Simulation summary

Crystal & Space group & Functional & Volume [Å³/atom] \\
\hline
Ba$_{2}$PaPuO$_{6}$ & Fm$\bar{3}$m & DFT (r2SCAN) & 18 \\
Mn$_{4}$NiIr$_{3}$ & P4/mmm & DFT (r2SCAN) & 13 \\